Computed values

In the lab, KO3Br (R3m) shows a = 6.015, c = 8.142 Å (KBrO3 type). At the DFT-r2SCAN level, KO₃Br (R3m, rhombohedral) (remark: doubtful) shows a unit-cell edge length c of 8.204 Å and a Br–neighbour distance averaged over the 3 closest atoms of 1.673 Å.